Task: estimate the r2SCAN result for a freestanding 2.96-nm-thick (110)-oriented thin film of AlIr in Pm-3m (14 ML thick).
Answer: geometry-optimised interlayer separation (layers 1 and 2 from the top) 2.145 Å, geometry-optimised interlayer separation (layers 2 and 3 from the top) 2.113 Å and geometry-optimised interlayer separation (layers 3 and 4 from the top) 2.116 Å